Computed values

Q: What does EAM (force field) give for PtAu (space group P4/mmm) (-1% biaxial strain in the (110) plane)?
A: The energy relative to the unstrained cell is 2.066 meV/atom and the mean in-plane stress, positive in tension is -2.069 GPa.